Calculated properties

DFT (r2SCAN) predicts that LuO8ScTa2 in Cm (-1% uniaxial strain parallel to [100]) has a hole mass (harmonic mean over directions) of 6.577 m_e, an energy relative to the unstrained cell of 0.982 meV/atom and a uniaxial stress, positive in tension of -1.983 GPa.
DFT-PBEsol gives CdO5Zn4 in Imm2 (remark: doubtful: the gap is so narrow that the bands may be inverted) a hole mass (harmonic mean over directions) of 0.185 m_e.
rev-vdW-DF2 gives Al2AsB2N3 in Pmm2 (in the unit cell of Al2B2N3P) a hole mass (harmonic mean over directions) of 0.674 m_e.
r2SCAN+D3(BJ) predicts that Ga3InS4 in P3m1 (under biaxial strain of +2% in the (0001) plane) has a hole mass (harmonic mean over directions) of 0.427 m_e, an energy relative to the unstrained cell of 6.948 meV/atom and a mean in-plane stress, positive in tension of 2.464 GPa.
GLLB-SC predicts that B2MgO6Zr in R-3 (under biaxial strain of -0.75% in the (0001) plane) has a hole mass (harmonic mean over directions) of 2.305 m_e.
r2SCAN+rVV10 predicts that ClF3 in Cmc21 (remark: doubtful: it relaxed to a cell whose proportions differ from the given one's by over 8%) has a hole mass (harmonic mean over directions) of 3.326 m_e.
DFT (LDA) gives Cd2S6SeTeZn6 in Pm a hole mass (harmonic mean over directions) of 0.273 m_e.
DFT-PBE predicts that a sheet of HfS2Se6Sn3 (isotropic in-plane strain of +1.5%) (remark: doubtful) has a hole mass (harmonic mean over directions) of 0.483 m_e.